crystal & symmetry & case & theory & result & lab value \\
\hline
Ga2Y2Sc3N7 & R3m & at the lattice parameters of Sc3In2Ga2N7 & GW (G0W0 from r2SCAN) & computed smallest direct gap 1.699 eV & - \\
SnZnNa2Se4 & I-42m & at 1 gigapascals & GW (G0W0 from r2SCAN) & computed smallest direct gap 3.132 eV & - \\
lonsdaleite (C) & P63/mmc & - & PBE0 & computed smallest direct gap 7.082 eV & C (diamond, Fd-3m): smallest direct gap 7.4 eV (298 K) \\
C8H7ClO2Ru & P-1 & biaxial ε∥ = +1%, (001) plane & r2SCAN+D3(BJ) & computed smallest direct gap 2.970 eV & - \\
TaLiS3 & Pnma & - & HSE06 & computed smallest direct gap 1.337 eV & - \\
Na3Ba3As2Bi & P-62m & at 3 GPa & PBEsol & computed smallest direct gap 0.614 eV & - \\
CaSrRb2AsP & Pm & -1.5% uniaxial deformation along [100] & PBEsol & computed smallest direct gap 1.313 eV & - \\
Cd3Hg2SSe4 & R3m & +2% uniaxial strain along [0001], other dimensions held & HSE06 & computed smallest direct gap 0.524 eV & - \\
ReO3-type ScF3 & - & - & LDA & computed smallest direct gap 6.923 eV & - \\
AlCdCuTe3 & Cm & - & r2SCAN50 & computed smallest direct gap 3.892 eV & - \\
AlNaSiSe4 & I-4 & at the lattice parameters of AgAlSiSe4 & HSE06 & computed smallest direct gap 3.856 eV; hole mass (harmonic mean over directions) 1.268 m_e & - \\
scheelite VLuO4 & - & biaxial ε∥ = -1.2%, (110) plane & HSE06 & computed smallest direct gap 4.060 eV & unstrained VLuO4 (I41/amd): band gap 3.8 eV (single crystal) \\
LiH3N3C3Se3Cl & R3m & at 2 gigapascals & HSE06+D3 & computed smallest direct gap 2.231 eV & - \\
WCa2SeO8 & P2/c & +2.25% uniaxial deformation along [100] & HSE06 & computed smallest direct gap 5.803 eV; energy relative to the unstrained cell 1.789 meV/atom; uniaxial stress, positive in tension 2.223 GPa & - \\
C6H4S4 & P21/c & at 6 gigapascals & optB88-vdW & computed smallest direct gap 0.783 eV & - \\
GeI3 & R-3 & at 2 GPa & rev-vdW-DF2 & computed smallest direct gap 1.486 eV & - \\